First-principles data

When tetragonal CaIn<sub>2</sub>Te<sub>4</sub> (I422) is calculated with r²SCAN, the ΔE<sub>f</sub> is -0.8 eV/atom.
When monoclinic K<sub>2</sub>Te<sub>5</sub> (C2/m) is calculated with MACE-MPA-0 (machine-learned potential), the ΔE<sub>f</sub> is -0.6 eV/atom.
When monoclinic Sr<sub>2</sub>Ni<sub>3</sub>O<sub>8</sub> (C2/m) is calculated with PBEsol, the ΔE<sub>f</sub> is -1.5 eV/atom.
We ran HSE06 on monoclinic Pt<sub>3</sub>NiGe<sub>4</sub> (Pm) and found that its ΔE<sub>f</sub> is -0.5 eV/atom.
We ran PBEsol on tetragonal Zr<sub>2</sub>WAg (P4/mmm) and found that its ΔE<sub>f</sub> is 0.0 eV/atom.
When monoclinic Sr<sub>2</sub>LaWO<sub>6</sub> (C2/m) is calculated with AM05 (remark: doubtful: it includes the strain energy of another functional's geometry), the ΔE<sub>f</sub> is -2.9 eV/atom.
When orthorhombic Sc<sub>3</sub>Pb<sub>7</sub> (Cmmm) is calculated with PET-OMat-S (machine-learned potential), the ΔE<sub>f</sub> is -0.2 eV/atom.
We ran HSE06 on Au3Bi (I4/mmm) and found that its ΔE<sub>f</sub> is 0.1 eV/atom.
When cubic MnAuCoGe (F-43m) is calculated with HSE06, the ΔE<sub>f</sub> is -0.2 eV/atom.
We ran TPSS on orthorhombic NbWRuCo<sub>5</sub> (Pmm2) (remark: doubtful: it includes the strain energy of another functional's geometry) and found that its ΔE<sub>f</sub> is -0.1 eV/atom.
When tetragonal LaReIn<sub>5</sub> (P4/mmm) is calculated with TM, the ΔE<sub>f</sub> is -0.1 eV/atom.
We ran PET-OMAD-S (machine-learned potential) on cubic ScHfGa<sub>4</sub> (F-43m) and found that its ΔE<sub>f</sub> is -0.5 eV/atom.
We ran r²SCAN on CrFePt2 (C2/m) (remark: doubtful: it includes the strain energy of another functional's geometry) and found that its ΔE<sub>f</sub> is -0.1 eV/atom.
When Nb3MnO6 (P6322) is calculated with PBEsol, the ΔE<sub>f</sub> is -2.3 eV/atom.
We ran PBEsol on cubic Ir<sub>7</sub>Al (Fm-3m) and found that its ΔE<sub>f</sub> is -0.2 eV/atom.
When Au2NiSn (P4/mmm) is calculated with PBEsol, the ΔE<sub>f</sub> is 0.0 eV/atom.